Computed values

zinc-blende gallium antimonide in F-43m, interstitial H atom | r²SCAN+rVV10 | distance between H and its nearest neighbor Sb in the +1 charge state 1.74 Å | distance between H and its nearest neighbor Ga in the -1 charge state 1.63 Å